According to PET-OMat-S (machine-learned potential), Zn substituting for Ga in zinc-blende GaP (F-43m) (1 in 16) has a substitution energy E_sub of 0.56 eV.
According to r²SCAN, the (10-10) surface of Li5In4 (P-3m1) (8.2 Å film) (remark: doubtful: the cells may differ in a second way, such as a distortion that only some of them made, so their differences needn't come from the stated change) has an E_vac − E_F of 2.98 eV.